Simulation summary

Within DFT-r2SCAN, InAg2 (Cm) (-1.2% isotropic strain within the (001) plane) is found to have a DOS within ~0.2 eV of EF of 0.253 states/eV per atom, an E_strained − E_unstrained of 2.155 meV per atom and an average in-plane normal stress (+ tensile, − compressive) of -1.340 GPa.